Computed values

1. SnGeIn<sub>4</sub>Se<sub>8</sub> (space group R3m), neutral V<sub>In</sub> defect (6-fold site), 28-atom supercell, referenced to the pure elements: HSE06 hybrid DFT (remark: doubtful: it includes the strain energy of another functional's geometry) defect formation energy 1.1 eV
2. Mg<sub>2</sub>ZnO<sub>3</sub> (space group Cmmm), neutral V<sub>O</sub> defect (site 2 of 4), 48-atom supercell, referenced to the pure elements: r2SCAN+D3(BJ) defect formation energy 6.2 eV
3. TiPt<sub>3</sub>S<sub>8</sub> (space group P-3m1), neutral V<sub>S</sub> defect (site 2 of 4), 48-atom supercell, referenced to the pure elements: HSE06+D3(BJ) (remark: doubtful: it includes the strain energy of another functional's geometry) defect formation energy 2.6 eV
4. Y<sub>2</sub>Ni<sub>4</sub>Ga<sub>3</sub>Si (space group P-4m2), neutral Ga<sub>Ni</sub> defect (site 1 of 3), 30-atom supercell, referenced to the pure elements: DFT (PBEsol) defect formation energy -0.1 eV
5. Cu<sub>14</sub>ZnGe (space group Amm2), neutral V<sub>Cu</sub> defect (site 2 of 7), 48-atom supercell, referenced to the pure elements: DFT (PBEsol) defect formation energy 1.3 eV
6. Ba2Pt3CuGe4 (space group P-4m2), neutral Pt-on-Ge antisite (site 2 of 3), 30-atom cell, from the pure elements: DFT-LDA (remark: doubtful: it includes the strain energy of another functional's geometry) defect formation energy 1.1 eV
7. Y<sub>8</sub>As<sub>3</sub>PS<sub>3</sub> (space group R-3m), neutral P<sub>i</sub> defect, 30-atom supercell, referenced to the pure elements: HSE06 hybrid DFT (remark: doubtful: it includes the strain energy of another functional's geometry) defect formation energy -4.0 eV
8. CaFeB (space group P4/nmm), neutral B interstitial, 24-atom cell, from the pure elements: HSE06 hybrid DFT (remark: doubtful: it includes the strain energy of another functional's geometry) defect formation energy 0.5 eV
9. Ba2Au2Al6Si3 (space group I4mm), neutral Si vacancy (site 2 of 3), 26-atom cell, from the pure elements: r2SCAN meta-GGA defect formation energy 0.8 eV
10. La<sub>2</sub>Ir<sub>3</sub>CuAl<sub>4</sub> (space group C222), neutral Al<sub>i</sub> defect, 30-atom supercell, referenced to the pure elements: DFT (PBEsol) defect formation energy 1.3 eV
11. B2 LaTl, neutral V<sub>La</sub> defect, in the lanthanum-rich limit, using a cell of 32 atoms: r2SCAN+SOC (remark: doubtful: it includes the strain energy of another functional's geometry) defect formation energy 1.7 eV
12. Ga<sub>6</sub>AlSb<sub>7</sub> (space group P1), neutral V<sub>Ga</sub> defect (site 4 of 6), 28-atom supercell, referenced to the pure elements: r2SCAN+SOC (remark: doubtful: it includes the strain energy of another functional's geometry) defect formation energy 2.5 eV